CuNb2Ge (#123) / N12 / cell volume per atom 15.3 Å³ per atom
ordered Al0.5In0.5P0.25As0.25Sb0.5 (#8), uniaxially strained by -1% along [100] / HISS / cell volume per atom 27.4 Å³ per atom
Sc2CuAsS2 (#119) / DFT (PBEsol) / cell volume per atom 22.5 Å³ per atom
CdK2Cl2Br2 (#139) / PBE0 / cell volume per atom 32.4 Å³ per atom
AlBiO3 (#167) / SevenNet-0 (machine-learned potential) / cell volume per atom 11.0 Å³ per atom
ordered Sr0.5Ca0.5GeSe2 (#10), biaxial ε∥ = -2.4%, (001) plane / optB88-vdW / cell volume per atom 25.3 Å³ per atom
Sn2CuZnP3Sb (#1) / HSE06 hybrid DFT / cell volume per atom 23.8 Å³ per atom
Be4Si3CN8 (#5), uniaxially strained by -2.4% along [001] / DFT (PBEsol) / cell volume per atom 8.0 Å³ per atom
Mo2TiTa (#65) / optPBE-vdW / cell volume per atom 16.6 Å³ per atom
ordered Nb0.5Ta0.5SiC2 (#156), uniaxially strained by -2.4% along [11-20] / DFT (PBEsol) / cell volume per atom 12.0 Å³ per atom
BiAgF4 (#141), biaxial ε∥ = +0.8%, (001) plane / r2SCAN+SOC / cell volume per atom 15.3 Å³ per atom
NbCu2Zn3 (P4/mmm) / HSE06 hybrid DFT / cell volume per atom 14.0 Å³ per atom